DFT results

Crystal; Space group; Method; Formation energy [eV per atom]
CaTaRu2; P4/mmm; r2SCAN meta-GGA; -0.21
Rb3AsBr6; P21/c; r2SCAN+rVV10; -1.38
K2Sc2PuS6; C2/m; r2SCAN+rVV10; -1.98
Y2FePuO8; Cmmm; r2SCAN+U; -2.85
Cs2USe3; C2/m; r2SCAN+rVV10; -1.56
HfSnF6; P2/c; r2SCAN+rVV10; -3.49
NbCoB4; P6/mmm; r2SCAN meta-GGA; -0.38
RaAgTeF; P4/nmm; r2SCAN+rVV10; -2.15